First-principles data

crystal & system & method & remark & proportion of the valence-band-edge state localised in layer 6 from the bottom [%] & conduction-band minimum (CBM) located 0.53 of the way from Γ to K, measured from the upper-surface vacuum level [eV] & projected weight of the lowest-energy conduction band state on layer 1 from the bottom [%] & projected weight of the lowest-energy conduction band state on layer 2 from the bottom [%] & projected weight of the lowest-energy conduction band state on layer 3 from the bottom [%] & projected weight of the lowest-energy conduction band state on layer 4 from the bottom [%] \\
\hline
6-layer WS2 film with stacking AbA BcB CaC BcB CaC AbA, lettered from the bottom & registry given bottom first, anions in caps & r2SCAN+rVV10 & not checked against measurements & 7 & -4.158 & 14 & 25 & 23 & 25 \\